Computed values

formula & space group & system & functional & remark & result \\
\hline
Al7 In6 & R$\bar{3}$m & - & r2SCAN+SOC & - & density of states within about 0.4 eV of the Fermi level 0.384 states/eV per atom \\
Ta1 W7 & Pm$\bar{3}$ & $\mathrm{Mn_{W}}$ center (14-fold site), x_Mn = 1.79% & rev-vdW-DF2 & doubtful & density of states within about 0.4 eV of the Fermi level 0.507 states/eV per atom \\
Au1 Ca2 Cu1 P2 & P$\bar{6}$m2 & neutral $\mathrm{V_{P}}$ center (next to 3 Cu), simulation box of 24 atoms & HSE & - & density of states within about 0.4 eV of the Fermi level 0.216 states/eV per atom \\
ordered ZrIn$_{0.5}$Al$_{0.5}$ & I$\bar{4}$m2 & $\mathrm{Ti_{Zr}}$ center (site 1 of 2), substituted fraction x = 1/18 & r²SCAN & - & density of states within about 0.4 eV of the Fermi level 0.577 states/eV per atom \\
Ag7 Al1 & P$\bar{1}$ & neutral $\mathrm{N_{i}}$ center, simulation box of 24 atoms & DFT-LDA & - & density of states within about 0.4 eV of the Fermi level 0.272 states/eV per atom \\
Co1 Ta5 W4 & P4/mmm & - & r²SCAN & - & density of states within about 0.4 eV of the Fermi level 0.703 states/eV per atom \\
Co1 In5 Yb1 & P4/mmm & neutral $\mathrm{V_{Yb}}$ center, simulation box of 28 atoms & r2SCAN+rVV10 & doubtful: the average over energy may be far from the value at the Fermi level itself, and can even change the other way & density of states within about 0.4 eV of the Fermi level 1.170 states/eV per atom \\
Ca3Au4Sn & R-3m & neutral Ca vacancy (14-fold site), 32-atom cell & r2SCAN-L & - & density of states within about 0.4 eV of the Fermi level 0.362 states/eV per atom \\
Ca2AgAl7 & P4mm & - & r²SCAN & - & density of states within about 0.4 eV of the Fermi level 0.232 states/eV per atom \\
Al3 Mo1 Sc4 & I4/mmm & $\mathrm{Ti_{Sc}}$ center, x_Ti = 25% & revTPSS & - & density of states within about 0.4 eV of the Fermi level 0.492 states/eV per atom \\
Mg2ZrRh & F-43m & In substituting for Mg (next to 4 Mg and 4 Zr), 1 in 16 & r²SCAN & - & density of states within about 0.4 eV of the Fermi level 0.754 states/eV per atom \\
Pd1 Pt1 Si1 & Pm & $\mathrm{Cu_{Pt}}$ center (site 1 of 3), substituted fraction x = 1/12 & HSE & - & density of states within about 0.4 eV of the Fermi level 0.137 states/eV per atom \\
ordered PtSe$_{0.25}$S$_{1.25}$Te$_{0.5}$ & P1 & - & HSE06+D3(BJ) & - & density of states within about 0.4 eV of the Fermi level 0.119 states/eV per atom \\
Se8 Sn2 Ta1 Zr1 & P2/m & neutral $\mathrm{Zr_{i}}$ center, simulation box of 36 atoms & r2SCAN+D3(BJ) & - & density of states within about 0.4 eV of the Fermi level 0.309 states/eV per atom \\
Au11 Ba1 Zn1 & C2/m & - & AM05 & - & density of states within about 0.4 eV of the Fermi level 0.285 states/eV per atom \\
Nb1 S4 Te4 W3 & Pm & $\mathrm{Se_{S}}$ center (site 2 of 4), substituted fraction x = 1/8 & MGGAC & - & density of states within about 0.4 eV of the Fermi level 0.327 states/eV per atom \\
B2 VRu & Pm$\bar{3}$m & $\mathrm{Cr_{V}}$ center, x_Cr = 6.25% & GGA-PBEsol & - & density of states within about 0.4 eV of the Fermi level 1.375 states/eV per atom; spin polarisation near the Fermi level 6.70 %; net spin moment of the cell 4.656 μB; largest spin moment on one atom 2.479 μB \\
Al1 Hf2 Nb1 & P4/mmm & neutral $\mathrm{V_{Al}}$ center, simulation box of 32 atoms & GGA-PBEsol & - & density of states within about 0.4 eV of the Fermi level 0.982 states/eV per atom \\
Co3GaAl3 & R-3m & neutral Ga-on-Co antisite, 28-atom cell & HSE12s & - & density of states within about 0.4 eV of the Fermi level 0.188 states/eV per atom; spin polarisation near the Fermi level -2.37 %; net spin moment of the cell 14.78 μB; largest spin moment on one atom 1.653 μB \\
MoP2 & Cmc21 & Ag substituting for Mo, 25% Ag & v2-sregTM & - & density of states within about 0.4 eV of the Fermi level 0.321 states/eV per atom \\
Au & Fm-3m & Zr substituting for Au, 1 in 27 & DFT-LDA & - & density of states within about 0.4 eV of the Fermi level 0.396 states/eV per atom \\
Y4TeSe2 & R-3m & - & GGA-PBEsol & - & density of states within about 0.4 eV of the Fermi level 0.604 states/eV per atom \\
Hf5 N6 Ti1 & P$\bar{6}$m2 & neutral $\mathrm{Ti_{Hf}}$ center (site 1 of 3), simulation box of 48 atoms & r²SCAN & - & density of states within about 0.4 eV of the Fermi level 0.258 states/eV per atom \\
Gd1 Ru4 Sn6 & I$\bar{4}$2m & $\mathrm{Sb_{Sn}}$ center (site 1 of 2), x_Sb = 16.7% & HSE & doubtful: the average over energy may be far from the value at the Fermi level itself, and can even change the other way & density of states within about 0.4 eV of the Fermi level 0.114 states/eV per atom \\